At the rev-vdW-DF2 level, Al(CH3CH(CH2)CH3)F adsorbed on Al/Rh-terminated RhAl(110) (remark: this method missed its lab check) shows a formation energy (against Al(s), CH4(g), HF(g) and H2(g)) of -0.67 eV.

At the r2SCAN+rVV10//rev-vdW-DF2 level, CH3CH2O/Ru(0001) (remark: the same calculation in rev-vdW-DF2 missed its lab check) shows a formation energy (against CH4(g), H2O(g) and H2(g)) of 0.72 eV.

According to rev-vdW-DF2, Al(N(CH3)2)F adsorbed on Al-terminated γ-TiAl(110) (remark: this method missed its lab check) has a formation energy (against Al(s), CH4(g), NH3(g), HF(g) and H2(g)) of -1.54 eV.

According to HISS, F on O's site in amorphous InGaZnO4 of low density (5.53 g/cm³) (at an O site originally bonded to Zn at 1.96 Å, In at 2.05 Å, In at 2.07 Å, Fermi level at the conduction band minimum, against ½F2 and ½O2) (remark: a learned potential made the glass; not checked against measurements; one site in one model; the ion has left its site, so it's more like an interstitial near a neutral vacancy) has a formation energy (charge -1) of -1.03 eV.